Computed values

Calculations on tetragonal YbRu2Si2 (I4/mmm) with DFT (r2SCAN) yield a mass per unit volume of 8.664 g cm⁻³, an average nearest-neighbor distance of 2.522 Å and a mean nearest-neighbour (NN) distance of ruthenium for a coordination number of 4 of 2.360 Å.

With DFT-PBEsol, we obtain for tetragonal LaC2 (lanthanum dicarbide) (I4/mmm) (in the EuC2 lattice) an average nearest-neighbor distance of 1.714 Å and an avg. NN distance at the La site (10 neighbors) of 2.728 Å.